Calculated properties

[r2SCAN] tetragonal K2NaSbO4 (space group I-4, tetragonal), neutral Vac_Sb, 32-atom host supercell, chemical potentials taken from the elemental phases: formation energy = 11.60 eV